Computed values

Ni<sub>Co</sub> in CoLaC<sub>2</sub> (Cc, monoclinic) (sublattice concentration 1/8) was studied in AM05 (remark: doubtful: it includes the strain energy of another functional's geometry), where its substitutional energy equals 0.02 eV.

Within LAK, the (001) MgS<sub>2</sub> surface (Pa-3, cubic) (6.1 Å thick layer) is found to have a calculated band gap E<sub>g</sub> of 3.10 eV.

Within r²SCAN+D3(BJ), a sheet of Hf2PtS3Se3 (Cm) (1 layer) is found to have an electron affinity (EA) of 4.76 eV.

Within BEEF-vdW, the (100) Zn<sub>2</sub>MoHf<sub>2</sub> surface (Cmmm, orthorhombic) (7.3 Å thick layer) is found to have a work function Φ of 3.96 eV.

Sr2Ta2O7 (C2/m) was studied in DFT-PBEsol, where its direction-averaged hole mass m<sub>h</sub> (harmonic mean) equals 1.661 m0, its polycrystalline shear modulus in the Voigt-Reuss-Hill approximation equals 25.71 GPa, its Young's modulus (Voigt–Reuss–Hill average) equals 70.35 GPa, its Hill-averaged Poisson ratio equals 0.368 and its longitudinal sound velocity v<sub>l</sub> (polycrystalline) equals 4.704 km/s.

Within DFT-HSE06, the (010) surface of Ca2SnSe4 (Pbam) (5.8 Å film) is found to have an ionization energy of 5.68 eV.

Pd<sub>Te</sub><sup>×</sup> (site 3 of 3) in Ta<sub>2</sub>PdTe<sub>6</sub> (C2/m, monoclinic) (27-atom supercell, elemental reference states) was studied in PET-OMAD-S (machine-learned potential) (remark: doubtful: it includes the strain energy of another functional's geometry), where its energy of formation equals 1.18 eV.

Within r²SCAN+rVV10, the (010) surface of BaLaNO (Pca21) (8.6 Å film) is found to have an electron affinity (EA) of 0.93 eV.